[r²SCAN] CuGaW₂O₈ (space group P2, #3), neutral tungsten vacancy (6-fold site), supercell of 24 atoms: calculated largest spacing between adjacent energy levels near the Fermi level = 1.747 eV, calculated E_LUMO − E_HOMO = 0.334 eV
[HSEsol] ordered Sn₁.₅Ge₁.₅N₄ (space group Pm, #6): calculated largest spacing between adjacent energy levels near the Fermi level = 2.086 eV, calculated E_LUMO − E_HOMO = 2.086 eV
[DFT-LDA] zinc germanium dinitride (ZnGeN₂) (space group R3̄m, #166): calculated largest spacing between adjacent energy levels near the Fermi level = 0.676 eV, calculated E_LUMO − E_HOMO = 0.676 eV; vs measured: ZnGeN2 (Pna21): band gap = 3.4 eV (direct)
[HSE06+D3(BJ)] ordered In₀.₅Al₀.₅N (space group Pmc2₁, #26), at a (001) biaxial strain of +0.8%, indices referred to the ordered structure's axes: calculated largest spacing between adjacent energy levels near the Fermi level = 2.352 eV, calculated E_LUMO − E_HOMO = 2.352 eV; vs measured: In0.5Al0.5N (alloy, wurtzite, P63mc): optical gap = 2.56 eV (film, sputtered on sapphire, degenerate n-type 10^20-10^21 cm-3, Burstein-Moss shifted)